Formula, Symmetry, System, Theory, Result
Sc2In2As3F3, C2, -, LAK, me* 0.24 m0
Sr2Ca2MgCdP4, Cm, +2% [100] uniaxial strain, DFT-PBEsol, volume per atom 24.3 Å^3/atom